DFT results

C substituting for N (site 5 of 5) in Sc3In3Ga2N8 (space group C2/m) (1 in 24) was studied in DFT (PBEsol), where its net spin magnetisation per cell equals 1 μB and its maximum local spin moment equals 0.377 μB.
The (110) surface of tetragonal rutile vanadium dioxide (6.4 Å thick film) was studied in HSE06 hybrid DFT (remark: doubtful), where its electron affinity equals 5.2 eV.